Q: What does r2SCAN+rVV10 give for CoCs2FS2 (P-3m1, No. 164) (remark: doubtful)?
A: The harmonic mean of the directional hole effective masses is 2.544 mₑ.

Q: What does HSE06 give for Na3Ca3Sb2Bi (P-62m)?
A: The harmonic mean of the directional hole effective masses is 0.283 mₑ.

Q: What does r2SCAN+D3(BJ) give for an atomically thin sheet of NiO2 (nickel(IV) oxide) (P63mc, No. 186) (2-layer slab) (remark: doubtful: two programs disagree under rVV10)?
A: The harmonic mean of the directional hole effective masses is 2.994 mₑ.

Task: estimate the r2SCAN+D3(BJ) result for kermesite (antimony oxysulfide) (P-1, No. 2).
Answer: harmonic mean of the directional hole effective masses 1.035 mₑ

Q: What does r2SCAN+D3(BJ) give for Nb2Mo2O11 (niobium molybdenum oxide) (R-3m, No. 166) (remark: doubtful)?
A: The harmonic mean of the directional hole effective masses is 2.190 mₑ.

Task: estimate the PBEsol result for SnGe4C2Si (I-4).
Answer: harmonic mean of the directional hole effective masses 0.208 mₑ, median ħω of optical transitions 3.308 eV and enthalpy of mixing ΔH_mix from the I-4 end members SnGe6Si and SnC6Si 192.2 meV atom⁻¹

Q: What does LDA give for Cd4Mg2S4SeTe (Cm, No. 8)?
A: The harmonic mean of the directional hole effective masses is 0.259 mₑ.

Task: estimate the mTASK result for ordered MgGeP0.5Sb0.5As (C2, No. 5).
Answer: harmonic mean of the directional hole effective masses 0.267 mₑ

Q: What does BLYP give for ordered Mg0.5Zn0.5GaAlO4 (Imm2, No. 44) (remark: doubtful)?
A: The harmonic mean of the directional hole effective masses is 2.080 mₑ.

Q: What does r2SCAN give for Y3LaO6 (yttrium lanthanum oxide) (R-3, No. 148)?
A: The harmonic mean of the directional hole effective masses is 1.939 mₑ.

Task: estimate the MS-B86bl result for BaSrSi (F-43m) (remark: doubtful).
Answer: harmonic mean of the directional hole effective masses 0.692 mₑ

Task: estimate the LDA result for a sheet of Ge4SSe3 (P21/m) (3 layers).
Answer: harmonic mean of the directional hole effective masses 0.386 mₑ

Q: What does r2SCAN give for CdGeK2O4 (I-4, No. 82) (remark: doubtful)?
A: The harmonic mean of the directional hole effective masses is 5.070 mₑ.

Task: estimate the PBEsol result for Mg2ZrO4 (magnesium zirconium oxide) (C2/m, No. 12).
Answer: harmonic mean of the directional hole effective masses 0.907 mₑ

Q: What does PBEsol give for the Nb-Co-Ir-Pb compound Nb2CoIrPb2 (P-4m2, No. 115) (remark: doubtful)?
A: The harmonic mean of the directional hole effective masses is 0.399 mₑ.

Q: What does MGGAC give for CsRbTe3 (cesium rubidium telluride) (Cmc21, No. 36) (remark: doubtful)?
A: The harmonic mean of the directional hole effective masses is 1.631 mₑ.

Task: estimate the HLE17 result for As4Ga4HgS (R3m, No. 160).
Answer: harmonic mean of the directional hole effective masses 0.086 mₑ

Task: estimate the r2SCAN result for ordered KSbS0.5Te1.5 (P1, No. 1) (remark: doubtful).
Answer: harmonic mean of the directional hole effective masses 1.208 mₑ

Q: What does rVV10 give for an atomically thin sheet of S4Se2Sn3 (R3, No. 146) (3-layer slab)?
A: The harmonic mean of the directional hole effective masses is 0.575 mₑ.

Q: What does r2SCAN give for AgAuS8Sc2Sn2 (Imm2, No. 44) (remark: doubtful: the gap is so narrow that the bands may be inverted)?
A: The harmonic mean of the directional hole effective masses is 0.576 mₑ.

Task: estimate the rVV10 result for IrPS3Se (C2/m).
Answer: harmonic mean of the directional hole effective masses 0.976 mₑ, G_VRH 19.34 GPa, Hill Young's modulus E_H 49.91 GPa and Hill-averaged Poisson ratio 0.290

Task: estimate the r2SCAN+rVV10 result for an atomically thin sheet of gamma-palladium dichloride (1-layer-thick film).
Answer: harmonic mean of the directional hole effective masses 1.288 mₑ

Task: estimate the PBEsol result for BGa4NP4 (Cm, No. 8).
Answer: harmonic mean of the directional hole effective masses 0.235 mₑ, G_VRH 65.62 GPa, Hill Young's modulus E_H 163.1 GPa, Hill-averaged Poisson ratio 0.243 and longitudinal wave speed c_L in a polycrystal 6.658 km s⁻¹

Q: What does rVV10 give for Mo3S2Se4 (Cm, No. 8)?
A: The harmonic mean of the directional hole effective masses is 0.884 mₑ.

Q: What does r2SCAN give for AcCsSSe (R3m, No. 160) (remark: doubtful)?
A: The harmonic mean of the directional hole effective masses is 0.999 mₑ.

Task: estimate the PBEsol result for BaBeHP (P3m1, No. 156).
Answer: harmonic mean of the directional hole effective masses 1.236 mₑ, G_VRH 47.76 GPa, Hill Young's modulus E_H 114.6 GPa, elastic stiffness coefficient c11 132.1 GPa and elastic stiffness coefficient c12 26.13 GPa

Task: estimate the r2SCAN+D3(BJ) result for an atomically thin sheet of InGa2Te3 (indium gallium telluride) (Cm, No. 8) (1-layer-thick film).
Answer: harmonic mean of the directional hole effective masses 0.351 mₑ

Q: What does SCAN give for HfSnS4 (P21/m)?
A: The harmonic mean of the directional hole effective masses is 0.972 mₑ.

Q: What does vdW-DF2 give for Ge2I6Sr (C2/m, No. 12)?
A: The harmonic mean of the directional hole effective masses is 1.099 mₑ.

Task: estimate the SOGGA result for LiCuAg2Cl4 (lithium copper silver chloride) (I-42m, No. 121).
Answer: harmonic mean of the directional hole effective masses 2.127 mₑ, median ħω of optical transitions 7.868 eV and enthalpy of mixing ΔH_mix from the I-42m end members LiAg3Cl4 and LiCu3Cl4 3.432 meV atom⁻¹

Q: What does EV93 give for an atomically thin sheet of SnSe (tin(II) selenide) (P21/m, No. 11) (2-layer slab) (remark: doubtful: the cells may differ in a second way, such as a distortion that only some of them made, so their differences needn't come from the stated change)?
A: The harmonic mean of the directional hole effective masses is 0.264 mₑ.

Task: estimate the r2SCAN result for Cd4HgSeTe4 (Imm2).
Answer: harmonic mean of the directional hole effective masses 0.195 mₑ, G_VRH 14.07 GPa, Hill Young's modulus E_H 37.95 GPa, Hill-averaged Poisson ratio 0.348, longitudinal wave speed c_L in a polycrystal 3.160 km s⁻¹ and isotropic aggregate V_S 1.524 km s⁻¹